hybrid DFT (HSE06) gives a two-dimensional (2D) nanosheet of Ga2SeS in P3m1 (4-layer slab) an electron affinity of 3.56 eV.
DFT (LDA) gives a (110)-oriented YScInN3 surface in I4mm (film 4.7 angstroms in thickness) an electron affinity of 3.33 eV.
hybrid DFT (HSE06) gives substitutional mercury on the gallium site (Hg_Ga) in a sheet of InGaTe2 (1 of 9 replaced) an electron affinity of 5.21 eV.
r2SCAN+D3(BJ)-ATM predicts that a (11-20)-oriented Hg surface in P6_3/mmc (film 6.5 angstroms in thickness) has an electron affinity of 4.39 eV.
vdW-DF-cx predicts that a two-dimensional (2D) nanosheet of HfZrS4 in P2/m (2-layer slab) has an electron affinity of 5.33 eV.
PBE0@PBE predicts that a (110)-oriented β-cristobalite SiO2 surface in I-42d (film 7.1 angstroms in thickness) has an electron affinity of 3.70 eV. In the lab, SiO2 (amorphous) shows an electron affinity of 0.9 eV (300 K, approximate).
PBE+D3(BJ) gives a two-dimensional (2D) nanosheet of 2H beta-GaSe (3-layer slab) an electron affinity of 4.04 eV. Experimentally, GaSe (phase not stated) has an electron affinity of 3.35 eV.
DFT (PBE) gives a (11-20)-oriented InAlNSb surface in P3m1 (film 3.9 angstroms in thickness) an electron affinity of 3.29 eV.
DFT (PBE) predicts that a (11-20)-oriented Zn2STe surface in R3m (film 6.1 angstroms in thickness) has an electron affinity of 3.56 eV.
PBE+D3(BJ) predicts that a (11-20)-oriented Ag2ClBr surface in R-3m (film 3.9 angstroms in thickness) has an electron affinity of 4.19 eV.
r2SCAN+D3(BJ) predicts that a sheet of Sn3S2Se4 in C2/m (1 layer) has an electron affinity of 5.18 eV.
DFT (PBE) predicts that a (100)-oriented HfTiO4 surface in P-42_1m (film 4.7 angstroms in thickness) has an electron affinity of 3.80 eV.